{"formula": "HfTi4N4", "sg": "I4/m", "case": "(001) surface, slab thickness = 4.2 Å", "xc": "DFT-r2SCAN", "work function [eV]": 2.7}
{"formula": "CrHfCN", "sg": "Cm", "case": "vanadium at the chromium position, substitution level 1/8", "xc": "N12", "remark": "doubtful: the moment doesn't fit the electron count, so bands are partly filled on this k-mesh", "net spin moment of the cell [μB]": 1.469, "largest spin moment on one atom [μB]": 2.088}
{"formula": "CoGa2", "sg": "Cmcm", "case": "(001) surface, slab thickness = 12.1 Å", "xc": "DFT-PBEsol", "calculated band gap [eV]": 0.0}
{"formula": "Ca5LaN4", "sg": "C2/m", "case": "(100) surface, slab thickness = 22.7 Å", "xc": "DFT-HSE06", "calculated band gap [eV]": 0.0}
{"formula": "ZrCo4Au", "sg": "F-43m", "case": "neutral Au vacancy, 24-atom cell", "xc": "DFT-PBEsol", "density of states within about 0.4 eV of the Fermi level [states/eV per atom]": 1.274, "spin polarisation near the Fermi level [%]": -63.24, "largest spin moment on one atom [μB]": 1.412}
{"formula": "Ce4S5O3", "sg": "P-43m", "xc": "mTASK", "remark": "doubtful", "mean electron mass [electron masses]": 3.73}
{"formula": "HfAgZn14", "sg": "Amm2", "case": "neutral zinc monovacancy (V_Zn) (next to 2 Ag, 2 Hf and 7 Zn), 32-atom supercell, referenced to the pure elements", "xc": "optB88-vdW", "remark": "doubtful: it includes the strain energy of another functional's geometry", "defect formation energy [eV]": 0.4}
{"formula": "Zr3Ni4Ge2Si2", "sg": "C2/m", "xc": "DFT (LDA)", "density of states within about 0.4 eV of the Fermi level [states/eV per atom]": 0.419}
{"formula": "Rb3K2LiBi2", "sg": "R-3m", "xc": "DFT-HSE06", "calculated band gap [eV]": 0.6}
{"formula": "FeSeS", "sg": "P213", "case": "(001) surface, slab thickness = 13.8 Å", "xc": "DFT (LDA)", "electron affinity [eV]": 4.7}
{"formula": "In3Ga3S2Te4", "sg": "Cm", "case": "isolated sheet, 2 layers thick", "xc": "HSE06+D3", "mean distance to the nearest neighbour [Å]": 2.582, "height between the outermost atoms [Å]": 13.90, "mean spacing of the layers [Å]": 7.912}
{"formula": "MgHg2Te3", "sg": "Cc", "case": "(010) surface, slab thickness = 20.6 Å", "xc": "r2SCAN+D3(BJ)", "surface energy [J/m²]": 0.4}
{"formula": "Cd3Ga2HfO8", "sg": "P1", "case": "Cu substituting for Cd (site 3 of 3), 1 in 6", "xc": "DFT-r2SCAN", "lattice constant a [Å]": 3.366, "lattice constant b [Å]": 5.933, "lattice constant c [Å]": 9.009, "mean distance from the doped site to its 4 nearest neighbours [Å]": 1.963, "change in volume per atom [%]": -2.742}
{"formula": "half-Heusler MgPdSb", "case": "(110) surface, slab thickness = 19.9 Å", "xc": "DFT (LDA)", "remark": "doubtful: it includes the strain energy of another functional's geometry", "surface energy [J/m²]": 1.1}
{"formula": "AgInBi", "sg": "Immm", "case": "(100) surface, slab thickness = 4.2 Å", "xc": "DFT-r2SCAN", "mean distance to the nearest neighbour [Å]": 2.867, "distance between the film's outermost nuclei [Å]": 4.644, "shortest distance between two atoms [Å]": 2.789}
{"formula": "Pb2SiGeO6", "sg": "Fm-3m", "xc": "vdW-DF", "volume [Å³ per atom]": 12}
{"formula": "D022 NbAl3", "case": "hafnium at the aluminum position (Hf_Al) (site 1 of 2), substitution level 1/27", "xc": "MS-B86bl", "remark": "doubtful: it includes the strain energy of another functional's geometry", "substitution energy [eV]": 0.8}
{"formula": "Ca2ScO3", "case": "(001)-oriented film, t_film ≈ 10 Å, surface ∥ parent {110}_cubic", "xc": "DFT-HSE06", "density of states within about 0.2 eV of the Fermi level [states/eV per atom]": 0.221}
{"formula": "RhCo3Pt2", "sg": "P-3m1", "xc": "DFT-r2SCAN", "energy of formation [eV per atom]": 0.0}
{"formula": "Ag6GeSO8", "sg": "I41/amd", "xc": "PBEsol0", "calculated gap between filled and empty levels [eV]": 1.494}
{"formula": "FeCo4Al3", "sg": "P4/mmm", "case": "(110) surface, slab thickness = 8.0 Å", "xc": "DFT-r2SCAN", "density of states within about 0.2 eV of the Fermi level [states/eV per atom]": 0.406, "spin polarisation near the Fermi level [%]": -10.50, "largest spin moment on one atom [μB]": 3.105}
{"formula": "Ca4MgAg3", "sg": "P4/mmm", "case": "Au substituting for Ag (site 2 of 3), 1 in 12", "xc": "DFT-r2SCAN", "substitution energy [eV]": -1.0}
{"formula": "TaNiP", "sg": "Pnma", "case": "neutral tantalum monovacancy (V_Ta), 24 atoms/cell", "xc": "DFT-r2SCAN", "density of states within about 0.4 eV of the Fermi level [states/eV per atom]": 0.443}
{"formula": "NaIBr3", "sg": "P-1", "xc": "TM", "remark": "doubtful", "mean electron mass [electron masses]": 1.19}